{"compound": "outward diffusion of S at the Rh(111) surface", "system": "1.8 S atoms/nm², from its most stable site 2.15 to 4.3 Å deep to that up to 2.15 Å deep", "method": "BEEF-vdW on rescaled rev-vdW-DF2 geometries", "remark": "not checked against measurements; the saddle leads to a state with a displaced host atom", "ZPE-uncorrected overall barrier [eV]": 0.72}
{"compound": "dimer-reconstructed Si(100)-(2×1) surface with each dimer atom capped by one Cl", "system": "etch step (*Si)2(*SiCl)Si• + F2(g) → (*Si)2(*SiCl)SiF + F(g) (the dangling bond taking F from F2), surface area of 1.18 nm² per cell", "method": "RPBE//r²SCAN+rVV10", "remark": "r2SCAN+rVV10 missed its lab check on barriers; its electronic state is in doubt; no saddle was found; other bonds change too; semilocal DFT tends to lower or remove radicals' barriers", "overall activation energy with desorption included, taken as the largest climb from any state to a later one [eV]": 3.14}